{"compound": "tetragonal Cu4AgAl5", "space_group": "No. 123", "system": "uniaxially strained by +1.2% along [110]", "method": "PET-OMAD-S (machine-learned potential)", "E_strained − E_unstrained [meV atom⁻¹]": 1.079, "uniaxial stress (+ tensile, − compressive) [GPa]": 1.840}
{"compound": "A15 V3Co", "system": "uniaxially strained by +3% along [110]", "method": "HSE", "E_strained − E_unstrained [meV atom⁻¹]": 9.684, "uniaxial stress (+ tensile, − compressive) [GPa]": 8.599}
{"compound": "cubic perovskite TlNiF3", "system": "+2% (110) biaxial strain, out-of-plane dimension fixed", "method": "r²SCAN", "E_strained − E_unstrained [meV atom⁻¹]": 6.755, "half-trace of the in-plane stress tensor (compression negative) [GPa]": 3.788}
{"compound": "orthorhombic MgHfTiO5", "space_group": "No. 36", "system": "ε_biax = +0.8% in the (001) plane", "method": "MACE-MPA-0 (machine-learned potential)", "E_strained − E_unstrained [meV atom⁻¹]": 1.574, "half-trace of the in-plane stress tensor (compression negative) [GPa]": 2.461}